First-principles data

| Compound | Case | Functional | r2SCAN rms vibrational amplitude of Nd per Cartesian direction at 298 K [Å] |
|---|---|---|---|
| pyrochlore neodymium zirconate | element: Nd | r2SCAN, harmonic | 0.088 |